With HSE06 on r2SCAN geometries, we obtain for an O atom (bonded to 2 In, 1 Ga and 1 Zn; 3.40 Å from the defect) at interstitial H (charge +1; as a hydroxyl; nearest metals Ga at 2.3 Å, In at 2.8 Å, In at 2.9 Å, In at 3.2 Å and In at 3.3 Å) in amorphous InGaZnO4 of low density (5.53 g/cm³) (remark: such values missed their lab check; a learned potential made the glass) a ¹⁷O quadrupole coupling C_Q (eQV_zz/h) of 4.05 MHz.